First-principles data

r2SCAN+rVV10 run on Si(nPr)Cl3 adsorbed on amorphous HfO2 with 6.7 OH per nm², non-dissociative adsorption, θ = 0.84 nm⁻² (remark: one small patch, and a learned potential made the glass; at best metastable, as a reacted form is lower in r2SCAN+rVV10) finished: minimum Cl-Hf distance between adsorbate Cl and surface Hf = 3.39 Å, shortest O-H···Cl hydrogen bond length, from surface H to acceptor Cl = 2.52 Å, largest Δd(Si-Cl) on adsorption = 0.023 Å